Calculated properties

Crystal, Symmetry, Theory, Remark, Mixing enthalpy with respect to Cmc21 BaCaCdPAs and Cmc21 BaMgCdPAs [meV atom⁻¹]
Ba2CaMgCd2P2As2, #8, HSE06 hybrid DFT, doubtful: it includes the strain energy of another functional's geometry, -1.682